Simulation summary

AgLiS (Cmcm), (100) surface, 6.8 Å film by PBE (remark: doubtful: it includes the strain energy of another functional's geometry) -> surface energy σ 0.36 J/m2
PtSeTe (P3m1), (112̄0) surface, 9.8 Å film by PBEsol -> work function Φ 4.78 eV
NbSeTe (P6₃mc), sheet, 1 layer by rev-vdW-DF2 (remark: doubtful) -> work function Φ 5.41 eV
MnFe₃ (P6̄m2), (112̄0) surface, 3.7 Å film by PET-OMat-S (machine-learned potential) (remark: doubtful: this method may have relaxed the cell to another structure than the given one) -> surface energy σ 2.61 J/m2
Pd₅CdAs (P4/mmm), Si substituting for As, 1 in 4 by r2SCAN -> a 4.007 Å, lattice constant c 7.012 Å, ⟨d⟩ from the doped site to its 8 NNs 2.443 Å, relative change in mean atomic volume -0.773 %
Ni₂In₃, (0001) film, about 11 Å thick, with Ag for the outermost In by PBEsol -> average nearest-neighbor distance ⟨dNN⟩ 2.518 Å, height difference Δz between the highest and lowest atoms 8.799 Å, substituent–host nearest-neighbor distance in the film 2.524 Å
B33 ZrNi, (001) surface, 12.2 Å film by PW91 -> work function Φ 3.92 eV
M'-type YTaO₄, (010) surface, 11.1 Å film by SevenNet-l3i5+D3(BJ) (machine-learned potential) -> surface energy σ 0.91 J/m2
PtCu5 (Cmmm), neutral Pt-on-Cu antisite (site 3 of 3), 36-atom cell by r2SCAN -> mean outward relaxation of the nearest neighbours around the defect 0.040 Å, maximum change in position of a host atom 0.077 Å
TiGeSi (C2/c), (100) surface, 8.5 Å film by PBE -> density of electronic states g(E) within roughly 0.2 eV on either side of the Fermi level 0.499 states/eV per atom
Si₃CGe₂ (I4̄m2), (100) surface, 7.3 Å film by PBE -> density of electronic states g(E) within roughly 0.2 eV on either side of the Fermi level 0.250 states/eV per atom
Ta₂Se (P4/nmm), neutral Se vacancy, 24-atom cell, Ta-rich by r2SCAN+D3(BJ) -> formation energy 1.29 eV